DFT results

α-AlF3(11-20), top Al atom (originally bonded to 5 F) carrying 3 CH3 (the surface has 3 F fewer), 1.39 nm² cell | r2SCAN+rVV10 (remark: a state may be metastable; includes a rearrangement of the surface) | Al Bader charge 2.41 e | overall QTAIM (Bader) charge of the ligands -2.26 e | outward displacement Δz of the aluminum atom 1.61 Å | shortest bond length between the Al atom and the surface 1.87 Å | number of surface bonds retained by the Al atom 1
amorphous Al2O3 with 7.2 F per nm², top Al atom (originally bonded to 2 O and 2 F) carrying 1 C2H5 (the surface has 1 F fewer), 1.11 nm² cell | r2SCAN+rVV10 (remark: one patch of a glass that a learned potential made; the surface is metastable, as it has a lower form) | Al Bader charge 2.51 e | overall QTAIM (Bader) charge of the ligands -0.73 e | outward displacement Δz of the aluminum atom 0.05 Å | shortest bond length between the Al atom and the surface 1.79 Å | number of surface bonds retained by the Al atom 3